Computed values

| Formula | Space group | Method | Remark | Electron effective mass [m0] |
|---|---|---|---|---|
| Ca3SnF2 | Cmcm, No. 63 | r2SCAN | doubtful: two programs disagree under PBEsol | 0.63 |
| FrCsPb2F6 | Fm-3m, No. 225 | PBEsol+SOC | - | 0.35 |